Computed values

Task: estimate the GGA-PBE result for parkerite-type Pd3Bi2Se2 ((100)-plane biaxial strain: +2%).
Answer: atomic volume 23.1 Å3/atom

Q: What does GGA-PBE give for TiTa5C6 (P-3m1)?
A: The atomic volume is 11.0 Å3/atom.